Calculated properties

[RPBE ΔSCF on r²SCAN+rVV10 geometries] bare Rh(111), surface Rh atom (bonded to 9 Rh, and to Hf of the adsorbate; level with the adsorbate-free surface's top heavy atom) beside intact adsorbed HfCl4, coverage 1.01 per nm² (remark: its lab check passed, but had no case like this): Rh 3d5/2 BE (vs. EF, one-point calibration to experiment) = 306.99 eV, ΔBE(Rh 3d5/2) vs. the substrate peak = -0.23 eV